SrCO3 (C2/m) by revTPSS -> calculated band gap 4.69 eV
Be2Si2PAs3 (C2) by r2SCAN meta-GGA -> hole effective mass (harmonic mean over directions) 0.248 m0
LaPdZnGe2 (I-4m2), -2% biaxial strain in the (110) plane by BEEF-vdW -> cell volume per atom 19.6 A^3/atom
Mg3ZnNi2In3 (P-62m, No. 189) by HSE06 hybrid DFT -> electronic DOS in a window of about ±0.2 eV centered on the Fermi energy 0.189 states/eV per atom
NbWMo2 (Imm2, No. 44) by PET-OMAD-S (machine-learned potential) -> ΔEf -0.07 eV per atom
zirconium(III) nitride (ZrN) (P-62m, No. 189), ε_biax = -1.2% in the (0001) plane by r2SCAN+rVV10 -> electronic DOS in a window of about ±0.2 eV centered on the Fermi energy 0.627 states/eV per atom
Cd4ZnSe5 (I-4m2) by N12 -> cell volume per atom 27.2 A^3/atom
Rb2Cs2OBr2 (I4/mmm) by MACE-MPA-0 (machine-learned potential) -> ΔEf -1.51 eV per atom
Mo7Ge (Pm-3, No. 200) by DFT (PBEsol) -> Poisson's ratio (Hill) 0.349, longitudinal wave velocity of the polycrystalline aggregate 6.092 km s⁻¹, shear sound speed (polycrystalline) 2.932 km s⁻¹, Debye temperature ΘD from the average sound velocity 395.9 K
Al2B3N5 (I-4m2), at 8 GPa by r2SCAN meta-GGA -> lowest zone-centre optic mode frequency (negative when imaginary) 220.6 cm⁻¹, mean clamped-ion dielectric constant 4.478, long-wavelength refractive index n∞ averaged over polarisation directions 2.116, signed birefringence (nε − nω) -0.017
Au2Ag5 (C2/m, No. 12) by r2SCAN meta-GGA -> ΔEf -0.06 eV per atom
Zn2BiSbO6 (R-3, No. 148) by HISS -> elastic modulus C13 118.1 GPa, elastic modulus C33 184.2 GPa, elastic modulus C44 61.33 GPa, Poisson's ratio (Hill) 0.336, longitudinal wave velocity of the polycrystalline aggregate 5.804 km s⁻¹, shear sound speed (polycrystalline) 2.886 km s⁻¹
Zn3HgS3Te (Pmm2, No. 25) by r2SCAN meta-GGA -> ΔEf -0.68 eV per atom
Nb2AsP (Pc, No. 7) by PET-OMat-S+D3(BJ) (machine-learned potential) -> lowest zone-centre optic mode frequency (negative when imaginary) 139.5 cm⁻¹
La2CuGe (Fm-3m, No. 225) by HSE06 hybrid DFT -> cell volume per atom 25.7 A^3/atom
Nb2AlC (R-3m, No. 166), ε_biax = +1.5% in the (0001) plane by rMS-RPBEl -> electronic DOS in a window of about ±0.2 eV centered on the Fermi energy 0.526 states/eV per atom, Fermi velocity averaged over the Fermi surface 4.296 10⁵ m/s
GaAl2PSb2 (Imm2, No. 44) by DFT-LDA -> cell volume per atom 25.2 A^3/atom
SrCaNH (R3m, No. 160) by PET-OMAD-S (machine-learned potential) -> lowest zone-centre optic mode frequency (negative when imaginary) 169.2 cm⁻¹
Be4CdTe5 (I-4m2, No. 119), +0.8% axial strain in the [001] direction by r2SCAN meta-GGA -> strain energy per atom 0.341 meV per atom, uniaxial stress σ (positive in tension) 0.551 GPa
In2IBr (C2/m, No. 12) by DFT-LDA (remark: doubtful: it includes the strain energy of another functional's geometry) -> ΔEf -0.65 eV per atom
black orthorhombic caesium lead triiodide, (001) in-plane biaxial strain of +1%, no out-of-plane cell relaxation by DFT (PBEsol) -> lowest zone-centre optic mode frequency (negative when imaginary) 15.86 cm⁻¹
stishovite (silicon(IV) oxide) (P42/mnm, No. 136) by DFT-LDA (remark: doubtful: it includes the strain energy of another functional's geometry) -> energy difference ΔE with respect to the P3121 phase 3.20 meV per atom
InGa4P4Sb (R3m, No. 160), strained +6.75% in shear between [11-20] and [1-100] by PET-MAD-S 1.6 (machine-learned potential) -> lowest zone-centre optic mode frequency (negative when imaginary) 35.50 cm⁻¹
TiMoN (P4/nmm) by r2SCAN+rVV10 -> ΔEf -1.24 eV per atom
GaAlBSb3 (Imm2) by revM06 -> calculated band gap 1.92 eV
MgTi2Mo (P4/mmm) by LAK -> cell volume per atom 18.3 A^3/atom
wurtzite aluminium nitride (P63mc, No. 186), ε_biax = -0.75% in the (11-20) plane by TASK -> calculated minimum vertical band gap 5.916 eV [observed: unstrained AlN (hexagonal, P63mc): band gap 6.0 eV]
C49-titanium disilicide by HSEsol -> calculated band gap 0.00 eV [observed: band gap 0 eV (C49, metallic, no gap)]
CrGe2 (P6222, No. 180) by r2SCAN meta-GGA -> a-axis lattice constant 4.640 Å, cell parameter along the c axis 6.568 Å, ρ 8.025 g/cm³, mean nearest-neighbour distance 2.564 Å
Al2BiSbTe4 (P2/m, No. 10), at p = 3 GPa by r2SCAN meta-GGA -> electronic DOS in a window of about ±0.2 eV centered on the Fermi energy 0.435 states/eV per atom
MgPb2SSe2 (P-3m1) by DFT (PBEsol) -> Debye temperature ΘD from the average sound velocity 236.1 K
LiTlS (P3m1, No. 156), strained +1.12% in shear between [0001] and [1-100] by r2SCAN meta-GGA -> lowest zone-centre optic mode frequency (negative when imaginary) 100.5 cm⁻¹, mean clamped-ion dielectric constant 5.908, long-wavelength refractive index n∞ averaged over polarisation directions 2.431